Calculated properties

At the HSE06 (partly with r²SCAN force constants) + T-matrix and Boltzmann transport level, interstitial B in wurtzite AlN in P63mc (charge +3, no free-carrier scattering, 1e20 defects/cm³) (remark: the same calculation in r2SCAN missed its lab check on dopants that give free carriers; the defect's scattering is probably a little low; from a small supercell, whose images affect the defect strongly) shows a mean phonon-defect scattering rate (2 THz) of 0.77 ns⁻¹, a mean phonon-defect scattering rate (3 THz) of 5.4 ns⁻¹, a mean phonon-defect scattering rate (4 THz) of 32 ns⁻¹, a mean phonon-defect scattering rate (6 THz) of 180 ns⁻¹, a mean phonon-defect scattering rate (8 THz) of 190 ns⁻¹ and a mean phonon-defect scattering rate (12 THz) of 210 ns⁻¹.

According to r²SCAN+rVV10, initially clean m-ZrO₂(1̄11) after O → 2 Br exchange at 1.5 O sites per nm² (1.33 nm² cell) has a mean Bader charge (added Br bonded to 2 Zr) of -0.65 e and a mean Br-Zr bond length (added Br bonded to 2 Zr) of 2.839 Å.

At the r²SCAN+rVV10 level, a shorted metal-ferroelectric-metal structure of Pca2_1 Hf₀.₅Zr₀.₅O₂(001) with V(110) as top and bottom electrodes (8 cation planes thick, ordered alloy, bcc V strained to fit the film, abrupt single-domain model, polarization counted from cubic fluorite, at the interface that the polarization points toward) (remark: not checked against measurements; the film reconstructed here) shows an areal density of contacts from the film's O to the electrode's V of 18.9 per nm², a shortest length of contacts from the film's O to the electrode's V of 1.93 Å, a mean length of contacts from the film's O to the electrode's V of 2.08 Å, an areal density of contacts from the film's Zr to the electrode's V of 17.7 per nm², a shortest length of contacts from the film's Zr to the electrode's V of 2.63 Å and a mean length of contacts from the film's Zr to the electrode's V of 3.22 Å.

At the optB88-vdW on rev-vdW-DF2 geometries level, an ordered monolayer of the carboxylic acid C3H6O2 (R-COOH → RCOO* + ½ H2, R = ethyl) on bare TiN(100) (3.2 molecules per nm², 2 per cell) (remark: not checked against measurements; noisy by about 0.05 eV) shows a work function of the uncoated surface of 3.19 eV.

At the detailed balance with unit sticking on RPBE//rev-vdW-DF2 level, F adatom on Al-terminated RuAl(100) (remark: the same calculation in rev-vdW-DF2 missed its lab check on binding energies) shows a log10 of the desorption rate constant in s⁻¹ (200 °C) of -44.3, a log10 of the desorption rate constant in s⁻¹ (300 °C) of -34.1 and a log10 of the desorption rate constant in s⁻¹ (400 °C) of -26.9.

At the LAK on r²SCAN geometries level, an In atom (with a share of the trapped electrons; neighbours O at 2.11, 2.14 and 2.20 Å; nearest metal Ga at 2.69 Å; 3.51 Å from the defect) at interstitial H (charge -1; as a hydroxyl; nearest metals Ga at 2.5 Å, In at 2.6 Å, Ga at 2.6 Å, In at 2.8 Å and Ga at 2.9 Å) in amorphous In-Ga mixed oxide with a molar In-to-Ga ratio of 1:2 (remark: such values missed their lab check, which had only other elements; a learned potential made the glass; metals trap two of the electrons, and in HSE06 such forms are almost never as stable as charge +1; includes a lasting rearrangement of the glass) shows a quadrupole coupling C_Q of ¹¹⁵In of -343 MHz and a field-gradient asymmetry η of 0.40.

At the r²SCAN+rVV10 with HSE06 band edges level, Wᵢ in zinc-blende ZnTe (remark: a lower state may be missing; a charge may not be stable) shows a highest stable charge of 3 e and a lowest stable charge of -2 e.

At the r²SCAN level, a free-standing [100] NW (diameter 0.65 nm) of Nb in Im3̄m, No. 229 (6 atoms per repeat, 300 K, current along the wire) (remark: not checked against measurements; magnetic here, unlike the bulk, perhaps spuriously; functionals differ widely on its moments; its moments gain little, and may vanish with more k-points) shows a ballistic conductance of 6.17 G₀, a ballistic conductance per cross-sectional area of 1.44 ×10¹⁵ S/m², a ratio to the bulk's ballistic conductance per area of 0.757, a ratio to the bulk's conductivity (at the same constant relaxation time) of 0.890 and a share of the ballistic conductance in the better-conducting spin channel of 50 %.

According to RPBE//rev-vdW-DF2, the reaction Ru(chd)(CO)3* → Ru(cyclo[CH2CHCHCHCHCH])(CO)3* + H* on Ru(10-15) (chd: 1,3-cyclohexadiene) (remark: this method puts whole depositions too far uphill) has a reaction energy (each species adsorbed separately) of -0.76 eV.

At the rev-vdW-DF2 level, the band of the bend of SiH bonded to three Si (6 modes per cell) at the reacting site after the step SiH2Cl2(g) → SiHCl2* + H* (at two bonded surface atoms (bare Si and bare Si)) on H/Si(110) (H-capped everywhere but the reacting site) (1.3 nm² cell) (remark: not checked against measurements; the product may have lower forms) shows an infrared intensity (per cell, field normal to the surface) of 3.5 km/mol.

According to r²SCAN+rVV10, RuCpEt(CO)2 adsorbed on amorphous HfO2 with 6.7 OH per nm² (coverage 0.84 per nm², intact) (remark: one small patch, and a learned potential made the glass) has a net Bader charge on the adsorbate of -0.02 e and a vacuum level shift on adsorption of 0.20 eV.

According to r²SCAN+rVV10, Zr(NMe2)4 adsorbed on α-cristobalite SiO2(101) with 4.9 single silanols per nm² (coverage 0.61 per nm², reacted: ZrC8H26N4 (with H2 from the surface, on O)) (remark: this method missed its lab check; other products may be lower) has a reactive adsorption energy from the gas (negative if exothermic) of -2.85 eV.

According to LAK on r²SCAN geometries, an In atom (bonded to 5 O; 3.45 Å from the defect) at interstitial H (charge +1; as a hydroxyl; nearest metals Zn at 2.4 Å, Zn at 2.4 Å, Zn at 2.5 Å, Zn at 2.7 Å and Zn at 2.8 Å) in amorphous multicomponent oxide with In, Ga and Zn cations in a mole ratio of 1:1:4 (remark: such values missed their lab check, which had only other elements; a learned potential made the glass; the sign means little, as η is near 1) has a quadrupole coupling C_Q of ¹¹⁵In of -169 MHz.

At the r²SCAN+rVV10//rev-vdW-DF2 level, the reaction CCH2CHC* → CCHCHC* + H* on Ir(111) (remark: the same calculation in rev-vdW-DF2 missed its lab check) shows an activation barrier from the adsorbed reactant of 0.75 eV.

At the r²SCAN+rVV10 level, one Ti atom on free-standing monolayer InSe with one Se vacancy in the upper face (remark: not checked against measurements; leaving the opening costs more; a lower state that displaces an atom of the sheet isn't counted) shows a barrier to pass through the sheet from its deepest site of 1.41 eV.

At the HSE06 ΔSCF level, a Si atom (bonded to 3 O at 1.62 to 1.68 Å and 1 N at 1.75 Å; 4.4 Å from the defect's centre; 2.8 Å into the amorphous Si4O5N2 from the interface) at interstitial H (charge +1; 4.9 Å into the amorphous Si4O5N2 from the interface) in a stack of Si4O5N2 on Si(001) (remark: atoms' shifts narrowly missed their lab check; one small model of the interface; the frozen core made Si's shifts 12% too large in test molecules) shows a core-level Si 2p binding-energy shift (relative to the same atom without the defect) of 0.43 eV.

At the scalar-relativistic r²SCAN level, an isolated pair of neutral Kr and Ba atoms (lowest electronic state found) shows a highest occupied orbital energy (0.8 Å apart) of -2.75 eV, a highest occupied orbital energy (0.9 Å apart) of -2.40 eV, a highest occupied orbital energy (1 Å apart) of -2.00 eV, a highest occupied orbital energy (1.1 Å apart) of -1.68 eV, a highest occupied orbital energy (1.2 Å apart) of -2.50 eV and a highest occupied orbital energy (1.3 Å apart) of -2.92 eV.

According to RPBE//rev-vdW-DF2, the elementary step CH₂OH* → CH₂* + OH* on the Ru/Si-terminated (110) surface of RuSi in the CsCl structure type has an activation barrier from the adsorbed reactant of 0.34 eV.

According to transition-state theory on rev-vdW-DF2//r²SCAN+rVV10, ZrCl4 adsorbed on a full inhibitor layer of aniline (bound by aniline → C6H6N* + ½ H2; 2.0 per nm²) on bare W(110) slab (1.48 nm² cell, gas at 10 Pa) (remark: not checked against measurements; the reference layer relaxed to a lower form; with estimated vibrations) has a log10 of the equilibrium fractional coverage by the intact molecule, ignoring reactions (250 °C) of 0.0.

According to r²SCAN, an O atom (bonded to 1 In and 2 Ga; 2.83 Å from the defect) at an O vacancy (charge 0; the missing O was bonded to 3 In and 1 Ga; nearest metals In at 2.0 Å, Ga at 2.0 Å, In at 2.2 Å, In at 2.5 Å and Zn at 3.5 Å) in low-density non-crystalline InGaZnO₄ (mass density 4.75 g/cm³) (remark: not checked against measurements; a learned potential made the glass; with the core hole its sign may differ) has an initial-state O 1s binding-energy shift (relative to its element's mean in the defect-free film) of -0.04 eV and an initial-state O 1s binding-energy shift (relative to the same atom without the defect) of 0.21 eV.

At the rev-vdW-DF2 level, the elementary step MoF₂* → MoF* + F* on I-covered Mo(110) with 6.2 preadsorbed I atoms per nm² (1.12 nm² cell) (remark: this method missed its lab check on clean surfaces' barriers; the saddle has no imaginary mode on a rigid slab) shows an activation barrier from the adsorbed reactant of 0.51 eV, a reverse activation barrier from the separately adsorbed products of 0.64 eV and an energy of the transition state less that on the clean surface, both relative to the gas of 0.87 eV.

At the RPBE level, a Si dangling bond (backed by three O) near the interface of SiO2 on Si0.75Ge0.25(110) strained to Si (4.3 Å into the amorphous SiO2 from interface 2, total charge 0, reaction: Si• + NH3 → Si-NH2 + H) (remark: one path at one site in one model; the bonds that change differ from those named; an end point may not be fully relaxed; the products have a lower arrangement; not checked against measurements) shows a reverse barrier of 0.15 eV.

At the DD-RSH-CAM level, C_{Y} in cubic Y₂O₃ in Ia3̄, No. 206 (on the 24d site with 6 O neighbours at a mean 2.28 Å) (remark: the carriers may be the host's own; a charge may not be stable; this method missed its lab check) shows a lowest stable charge of -3 e.

At the r²SCAN level, the S-substituted Σ5 (310)[001] STGB (Al site) of CsCl-type NiAl (3.86 solute atoms per nm²) (remark: the solute changed the boundary's structure) shows a shortest S-Ni distance of 2.28 Å, a shortest S-Al distance of 2.47 Å, a Bader charge of the S solute of -1.07 e and an expansion normal to the boundary, relative to the clean one of -0.06 Å.

At the r²SCAN-D4/SMD//B3LYP-D4 with no outer waters level, the aqueous conversion of [Cu(C3H4N2)(H2O)4]²⁺ (square pyramidal, doublet, ligand bound by 1 ring N, protonated at ring N) to [Cu(C3H4N2)(H2O)5]²⁺ (octahedral, doublet, ligand bound by 1 ring N, protonated at ring N) (balanced by liquid water; ligand, in any protonation state: imidazole) (remark: not checked against measurements) shows a standard Gibbs energy change at 25 °C of -0.7 kJ/mol.

According to B2GP-PLYP-D3(BJ)//ωB97X-D3(BJ), Ni(CO)⁻ formation through loss of neutral C₂H₄ in DEA to gaseous Ni(C₂H₄)(CO) (remark: not checked against measurements) has a thermochemical threshold energy at 0 K of 1.10 eV.

According to binary-encounter-Bethe (BEB) theory on Hartree-Fock orbitals with an ωB97M-V threshold, gaseous NbF3Cl2 (name: dichlorotrifluoroniobium) (remark: not checked against measurements; Hartree-Fock's electronic state may differ from DFT's) has an electron-impact ionization rate coefficient (Maxwellian electrons, kT = 2 eV) of 7.2e-17 m³/s, an electron-impact ionization rate coefficient (Maxwellian electrons, kT = 3 eV) of 9.3e-16 m³/s, an electron-impact ionization rate coefficient (Maxwellian electrons, kT = 5 eV) of 8.7e-15 m³/s and an electron-impact ionization rate coefficient (Maxwellian electrons, kT = 10 eV) of 5.9e-14 m³/s.

According to r²SCAN, planar-constrained hexagonal h-GaN with 16.7% of the cations replaced by Mg and 16.7% by Hf (stress-free, one quasi-random Ga32Mg8Hf8N48 cell) (remark: not checked against measurements) has a lattice constant a of 3.431 Å and a lattice constant c of 4.598 Å.

At the PBE0-D3(BJ)//ωB97X-D3(BJ) level, the gas-phase dissociative ionization e⁻ + SnH2 → SnH + H⁺ + 2 e⁻ (remark: not checked against measurements) shows a thermochemical threshold energy at 0 K of 16.13 eV.

According to ωB97X-D3(BJ), gaseous GeMe(OH)2⁺ (singlet, cation of: dihydroxo(methyl)germanium) has a zero-point energy of 1.774 eV.

According to r²SCAN+rVV10, adsorbed AsH₃ on the Si₀.₅Ge₀.₅(100)-2×1 surface with singly H-terminated dimers (one H per dimer atom) (coverage 0.82 per nm², intact) (remark: one random arrangement of the alloy) has a shortest nonbonded distance from adsorbate As to surface H of 2.97 Å and a largest change in As-H bond length on adsorption of 0.004 Å.

At the r²SCAN-D4//ωB97X-D3(BJ) level, ion-pair production in the gas phase (e + YFCl₂ → YFCl⁺ + Cl⁻ + e) (remark: not checked against measurements) shows a thermochemical threshold energy at 0 K of 8.20 eV.